| compound | case | theory | remark | O 1s BE (vs. E_vac of the adsorbate-free surface, one-point calibration to experiment) [eV] | O 1s binding energy shift relative to the substrate peak [eV] | initial-state part of BE(O 1s) − BE(substrate O 1s) [eV] | O 1s XPS shift due to final-state effects, measured from the substrate's own peak [eV] |
|---|---|---|---|---|---|---|---|
| OH-terminated α-cristobalite SiO2(101) bearing 4.9 single Si–OH groups per square nanometer | surface O atom (bonded to H and Si, and to Al of the adsorbate; donating an H bond to O; level with the adsorbate-free surface's top heavy atom) beside intact adsorbed AlF3, coverage 0.61 per nm² | r2SCAN ΔSCF on r2SCAN+rVV10 geometries | its lab check passed, but had no case like this | 540.45 | 2.48 | 1.96 | 0.52 |